DFT results

compound	space group	system	theory	remark	result
Ho-substituted polar orthorhombic ZrO2 with Ho on 6.25% of cation sites and 1.56% of the O sites vacant to compensate it	-	stress-free, one quasi-random Zr30Ho2O63 cell	LDA	not checked against measurements	one third of the trace of the optical dielectric tensor 5.41
amorphous In-Ga-Zn oxide (In:Ga:Zn = 1:4:1)	-	Ga atom (bonded to 5 O; 3.70 Å from the defect) at interstitial H (charge -1; as H on metal; nearest metals Ga at 1.8 Å, In at 1.9 Å, Ga at 2.8 Å, Ga at 3.0 Å and Zn at 3.2 Å)	LAK on r²SCAN geometries	such values missed their lab check; a learned potential made the glass; usually not the lowest form at this charge	⁷¹Ga C_Q -6.6 MHz
Pt/Ag(111) (single adatom, 1.5% biaxial compression)	-	-	r²SCAN+rVV10	this method missed its lab check on metal adatoms	E_ad, free-atom reference (negative for exothermic adsorption) -3.996 eV
amorphous In-Zn oxide (In:Zn = 2:1)	-	O atom (bonded to 2 In and 1 Zn; 1.74 Å from the defect) at interstitial H (charge +1; as a hydroxyl; nearest metals Zn at 2.3 Å, In at 2.6 Å, In at 2.7 Å, In at 2.8 Å and In at 3.0 Å)	LAK on r²SCAN geometries	such values missed their lab check; a learned potential made the glass	¹⁷O quadrupolar coupling constant C_Q 4.16 MHz
bare Ru(0001) slab	-	N atom (bonded to 2 C and Ta) of intact adsorbed Ta(NtBu)(NEt2)3, coverage 0.63 per nm²	RPBE ΔSCF on r²SCAN+rVV10 geometries	not checked against measurements	core-level N 1s binding-energy shift (relative to N bonded to 2 C and Ta in gaseous Ta(NtBu)(NEt2)3, after adding the adsorbate-free surface's work function) -0.15 eV
wurtzite AlN	P63mc	O on N's site next to S on N's site, in its lowest form at each charge	HSE06	the pair may not be bound; its two charges lie on unlike sites or axes; not checked against measurements	(+2/0) charge transition level above the VBM at -1.5% hydrostatic volume change 4.361 eV; (+2/0) charge transition level above the VBM at +1.5% hydrostatic volume change 4.254 eV; (+2/0) charge transition level above the VBM at -2% biaxial strain in the (001) plane 4.504 eV; (+2/0) charge transition level above the VBM at +2% biaxial strain in the (001) plane 4.079 eV; Fermi level above E_V at which the stable charge state changes between +2 and 0, for the lowest-energy defect orientation at -1% strain under uniaxial stress along [100] 4.327 eV; Fermi level above E_V at which the stable charge state changes between +2 and 0, for the lowest-energy defect orientation at +1% strain under uniaxial stress along [100] 4.238 eV
bare Mo(110) slab	-	Br atom (in Br4Ti; bonded to Ti, and to 3 Mo of the surface; one of 2 alike) of reacted TiBr4 (split into Br2Ti (on Mo) and 2 × Br (on Mo)), coverage 0.89 per nm²	r²SCAN ΔSCF on r²SCAN+rVV10 geometries	its lab check passed, but had no case like this; other products may be lower	Br 3d5/2 core-level binding energy relative to E_F (calibrated against one experimental peak) 69.88 eV
rhombohedral BaTiO3	-	cerium-on-titanium substitution	r²SCAN	-	shortest Ce–O bond length, q = 0 2.17 angstrom; Ce off-site displacement, q = 0 0.15 angstrom
CH3N(CH2)CH2 adsorbed on Al/Cu-terminated η2-CuAl(001) (axes b < c < a)	-	-	r²SCAN+rVV10//rev-vdW-DF2	the same calculation in rev-vdW-DF2 missed its lab check	formation energy referenced to gas-phase CH4, NH3 and H2 2.12 eV
non-crystalline In–Ga–Zn oxide with [In]:[Ga]:[Zn] = 2:3:1	-	O atom (bonded to 2 In and 2 Zn; 2.91 Å from the defect) at an O vacancy (charge 0; the missing O was bonded to 3 In; nearest metals In at 1.8 Å, In at 2.0 Å, In at 2.5 Å, Zn at 3.4 Å and Ga at 3.5 Å)	r²SCAN	such values missed their lab check; a learned potential made the glass	¹⁷O quadrupolar coupling constant C_Q 2.54 MHz; electric field gradient asymmetry parameter 0.20
orthorhombic HfO2	Pca21	pair made of a vacant hafnium site and the hydrogen interstitial, charge -1, C1 symmetry, local vibrational mode: the highest of 3, mainly a stretch of O-H	RPBE at r²SCAN's lattice	-	harmonic wavenumber ν̃ 3375 1/cm
perfect face-centred cubic Cu	-	pulled normal to (553) at 0 K with the lateral lattice held and no shear, in its smallest cell, which allows no slip, tension positive	r²SCAN	-	normal component of stress at 30% extension 22.6 GPa; normal component of stress at 33% extension 21.5 GPa
α-Al2O3	-	pair made of a gallium-on-aluminum substitution and a silicon-on-aluminum substitution, charge 0, spin 1/2, about C3 symmetry	PBEsol on HSE06 geometries	this charge is never the stable one	net unpaired spin on all aluminum atoms combined 0.06 electrons; net unpaired spin on all gallium atoms combined 0.39 electrons; net unpaired spin on all oxygen atoms combined 0.55 electrons; net unpaired spin on all silicon atoms combined 0.00 electrons
rhombohedral ZnInGaO4	R3m	scandium-on-gallium substitution, ordered model, neutral, 1e20 defects/cm³	PBEsol (partly with r²SCAN force constants) + T-matrix and Boltzmann transport	the same calculation in r2SCAN missed its lab check; the real, disordered material conducts heat much less well	c-axis lattice thermal conductivity κ_L at 300 K 16.5 W m-1 K-1
amorphous SiO2 with a surface OH density of 4.1 nm⁻²	-	band of the symmetric Si-O stretch of OH bonded to Si (one mode per cell) at the reacting site after the step O-H* + SiMe3Cl → O-SiMe3* + HCl, 1.5 nm² cell	rev-vdW-DF2	not checked against measurements; one small patch, and a learned potential made the glass; the product may have lower forms	absolute IR intensity A per cell (E-field perpendicular to the surface) 90 km/mol
SiO2 on Si0.5Ge0.5(001) strained to the silicon lattice	-	Si dangling bond (backed by two Si and one Ge, a centre of the Pb family) near the interface, 0.9 Å into the Si0.5Ge0.5 from interface 1, total charge 0, reaction: Si-H → H in one of that atom's back bonds	r²SCAN + transition-state theory with a kT/h prefactor	one path at one site in one model; the same calculation in HSE06 missed its lab check	log10 k_f (k_f in s⁻¹, ZPE-corrected) at 125 °C -8.4; log10 k_f (k_f in s⁻¹, ZPE-corrected) at 400 °C 0.5